First-principles data

MoTe2, sheet, -1.2% biaxial strain in its plane by GGA-PBE -> lowest zone-centre optic mode frequency (negative when imaginary) 114.7 1/cm
Si1 Ti1 Y1 in P4/nmm by r²SCAN (remark: doubtful) -> lowest zone-centre optic mode frequency (negative when imaginary) 130.5 1/cm
rhombohedral Bi2Se3 in R-3m, ε_biax = +3% in the (0001) plane by GFN1-xTB (tight binding) -> lowest zone-centre optic mode frequency (negative when imaginary) 22.07 1/cm
Sr3PbF8 in Pm-3m, on the lattice of Ca3PbF8 by GGA-PBE -> lowest zone-centre optic mode frequency (negative when imaginary) 97.97 1/cm, average ε∞ 2.587, isotropically averaged refractive index n(λ → ∞) 1.608, optical anisotropy Δn (ne − no) 0.000
L10 NiFe, ε_biax = -1.5% in the (100) plane by SevenNet-l3i5 (machine-learned potential) -> lowest zone-centre optic mode frequency (negative when imaginary) 195.2 1/cm
hcp Y in P6_3/mmc by GGA-PBEsol -> lowest zone-centre optic mode frequency (negative when imaginary) 88.22 1/cm
delafossite AgInO2 in R-3m by GGA-PBE -> lowest zone-centre optic mode frequency (negative when imaginary) 80.96 1/cm
FeRu in P4/mmm, -0.5% uniaxial strain along [100] by GGA-PBE (remark: doubtful) -> lowest zone-centre optic mode frequency (negative when imaginary) 117.2 1/cm
1T-SnSe2, ε_biax = -1% in the (0001) plane by vdW-DF -> lowest zone-centre optic mode frequency (negative when imaginary) 110.1 1/cm
anti-CdI2-type Ti2O in P-3m1 by GGA-PBE -> lowest zone-centre optic mode frequency (negative when imaginary) 159.5 1/cm
rutile ZnF2 in P42/mnm, +1.5% uniaxial strain along [001] by GGA-PBE -> lowest zone-centre optic mode frequency (negative when imaginary) 70.15 1/cm, average ε∞ 2.547, isotropically averaged refractive index n(λ → ∞) 1.596, optical anisotropy Δn (ne − no) 0.038 [observed: unstrained ZnF2 (rutile, P42/mnm): refractive index = 1.497 (single crystal)]
CuPt-ordered GaAlAs2, uniaxially strained by -1.5% along [1-100] by GFN1-xTB (tight binding) -> lowest zone-centre optic mode frequency (negative when imaginary) 41.86 1/cm
lonsdaleite Ge, +2.4% biaxial strain parallel to (0001), zero out-of-plane strain by GGA-PBE -> lowest zone-centre optic mode frequency (negative when imaginary) 53.32 1/cm
VSnS4 in Cmmm by MACE-MPA-0 (machine-learned potential) -> lowest zone-centre optic mode frequency (negative when imaginary) -90.88 1/cm
Bi1 Sb1 Te3 in R3m by rev-vdW-DF2 -> lowest zone-centre optic mode frequency (negative when imaginary) 43.28 1/cm
Br1 Cs2 I1 in Fm-3m, ε_biax = -1.6% in the (001) plane by GGA-PBEsol -> lowest zone-centre optic mode frequency (negative when imaginary) 53.92 1/cm, average ε∞ 3.372
Ag1 Al1 S1 Se1 in R3m, ε_biax = +1.5% in the (0001) plane by GGA-PBE -> lowest zone-centre optic mode frequency (negative when imaginary) 48.40 1/cm
ZrS2, sheet by GGA-PBEsol -> lowest zone-centre optic mode frequency (negative when imaginary) 159.1 1/cm
Li2SrMgP2O8 in P-3 by SevenNet-0 (machine-learned potential) -> lowest zone-centre optic mode frequency (negative when imaginary) 76.76 1/cm
TlInTi2S6 in Pmm2 by PET-OMat-S (machine-learned potential) (remark: doubtful: it relaxed to a cell whose proportions differ from the given one's by over 8%) -> lowest zone-centre optic mode frequency (negative when imaginary) 19.64 1/cm
S1 Se1 W1, freestanding sheet, ε_biax = +2% in plane by PET-OMat-S+D3(BJ) (machine-learned potential) -> lowest zone-centre optic mode frequency (negative when imaginary) 196.1 1/cm
C2 Ge1 Pb3 in I-4m2 by PET-MAD-S 1.6 (machine-learned potential) -> lowest zone-centre optic mode frequency (negative when imaginary) 42.61 1/cm
C3 Pb1 Si2 in P3m1, external pressure of 6 GPa by PET-OMat-S (machine-learned potential) -> lowest zone-centre optic mode frequency (negative when imaginary) 100.6 1/cm
Mn3 Mo1 Zn4 in P4/mmm by PET-OMat-S (machine-learned potential) -> lowest zone-centre optic mode frequency (negative when imaginary) -48.16 1/cm